First-principles data

When the reaction O-H* + SiH(NMe2)3 → O-SiH(NMe2)2* + HNMe2 (first ligand exchange) on hydroxylated monoclinic HfO2(-111), with 2.3 terminal OH and 2.3 bridging OH per nm² (1.31 nm² cell) is calculated with transition-state theory on r2SCAN+rVV10 (remark: this method missed its lab check on barriers; a higher saddle may lie on the way), the log10 k for the surface reaction of the adsorbed reactant (k in s⁻¹, 100 °C) is 6.5, the log10 k for the surface reaction of the adsorbed reactant (k in s⁻¹, 200 °C) is 7.7, the log10 k for the surface reaction of the adsorbed reactant (k in s⁻¹, 300 °C) is 8.5 and the log10 k for the surface reaction of the adsorbed reactant (k in s⁻¹, 400 °C) is 9.0.